* CF2 on an a-SiO2 slab with a surface density of 4.1 F per nm², coverage 0.69 per nm², reacted: its C on 1 O and 1 Si, inserted into a surface bond, and in the surface 1 Si-O bond opened: HSE06-D3//r2SCAN+rVV10 (remark: not checked against measurements; one small patch, and a learned potential made the glass; the surface is metastable, as it has a lower form; other products may be lower) reaction energy for chemisorption from the gas, with reaction at the surface (negative = exothermic) -1.68 eV
* SiHCl3 adsorbed on Si(100)-(2×1), with one OH and one H on each dimer, and every OH on the same side of the row, coverage 0.85 per nm², reacted: split into SiOH2Cl2 (with OH from the surface, unbound) and Cl (on Si), 1 Si-Cl bond opened: r2SCAN+rVV10 (remark: not checked against measurements; other products may be lower) reaction energy for chemisorption from the gas, with reaction at the surface (negative = exothermic) -0.86 eV
* H2S adsorbed on bare amorphous HfO2, coverage 0.84 per nm², reacted: split into SH (on Hf) and H (on O), 1 S-H bond opened: r2SCAN+rVV10 (remark: not checked against measurements; one small patch, and a learned potential made the glass; other products may be lower) reaction energy for chemisorption from the gas, with reaction at the surface (negative = exothermic) -2.12 eV
* SiCl2 adsorbed on OH-terminated amorphous Al2O3 (7.2 OH nm⁻²), coverage 0.90 per nm², reacted: SiOHCl2 (with OH from the surface, on Al): r2SCAN+rVV10 (remark: not checked against measurements; one small patch, and a learned potential made the glass; the surface is metastable, as it has a lower form; other products may be lower) reaction energy for chemisorption from the gas, with reaction at the surface (negative = exothermic) -2.04 eV